compound & symmetry & system & theory & remark & result \\
\hline
Au$_2$AlPbO$_4$ & P$\bar{6}$m2, #187 & - & DFT (PBE) & - & atomic volume 14.2 A^3/atom \\
Sn4Ge7Si & P3m1 & -1.6% biaxial strain in the (0001) plane & r2SCAN+rVV10 & - & density of electronic states g(E) within roughly 0.4 eV on either side of the Fermi level 0.115 states/eV per atom \\
Sn$_2$SSe$_3$ & P$\bar{3}$m1, #164 & - & GLLB-SC & - & direction-averaged hole mass m$_h$ (harmonic mean) 0.600 mₑ \\
Sr$_2$TiMnO$_6$ & Fm$\bar{3}$m, #225 & -2.4% (001) biaxial strain & DFT-LDA & doubtful & effective mass of electrons 0.54 mₑ \\